DFT results

crystal & case & functional & remark & Mo 3d5/2 core-level binding energy (CLBE, Fermi-level reference, aligned to one measured peak) [eV] & Mo 3d5/2 BE shift from the substrate signal [eV] & initial-state component of the Mo 3d5/2 binding energy shift with respect to the substrate line [eV] & Mo 3d5/2 final-state shift vs. the substrate line [eV] \\
\hline
bare Mo(110) & surface Mo atom (bonded to 10 Mo, and to Cl and Ta of the adsorbate; level with the adsorbate-free surface's top heavy atom; one of 2 alike) beside intact adsorbed TaCl5, coverage 0.89 per nm² & r²SCAN ΔSCF on r²SCAN+rVV10 geometries & its lab check passed, but had no case like this; at best metastable, as a reacted form is lower & 227.52 & -0.37 & -0.33 & -0.04 \\